DFT results

Task: estimate the r2SCAN meta-GGA result for a (010)-oriented surface of ordered In0.5Al0.5N in Pna21.
Answer: surface energy 1.95 J/m2

Q: What does r2SCAN meta-GGA give for a (11-20)-oriented surface of Hf6BSb2 in P-62m?
A: The surface energy is 1.79 J/m2.

Task: estimate the r2SCAN meta-GGA result for a (01-11)-oriented surface of CsK2YNb2O8 in P3m1 (remark: may be polar).
Answer: surface energy 0.53 J/m2

Q: What does r2SCAN meta-GGA give for the (311) surface of LuRu2Ga in Fm-3m?
A: The surface energy is 1.56 J/m2.

Task: estimate the r2SCAN meta-GGA result for a (110)-oriented surface of LaYScAlO6 in P42/n.
Answer: surface energy 1.31 J/m2

Q: What does r2SCAN+rVV10 give for a (100)-oriented surface of TlSe in Fm-3m?
A: The surface energy is 0.36 J/m2.

Q: What does r2SCAN meta-GGA give for a (118)-oriented surface of Ta5Ga2N in I4/mmm?
A: The surface energy is 2.02 J/m2.

Q: What does r2SCAN meta-GGA give for a (10-10)-oriented surface of CuBeAlSi2S7 in P31?
A: The surface energy is 0.42 J/m2.

Q: What does DFT (PBEsol) give for a (310)-oriented surface of Lu2Ti4Ga3N3 in Cmcm?
A: The surface energy is 1.82 J/m2.

Q: What does r2SCAN+rVV10 give for a (210)-oriented surface of NaCl-type InTe?
A: The surface energy is 0.45 J/m2.

Task: estimate the r2SCAN meta-GGA result for the (100) surface of Mg2ZnSeS2 in Cmc21.
Answer: surface energy 0.49 J/m2

Q: What does r2SCAN meta-GGA give for a (11-21)-oriented surface of Ta2CoB3 in P6/mmm (without spin polarization)?
A: The surface energy is 2.94 J/m2.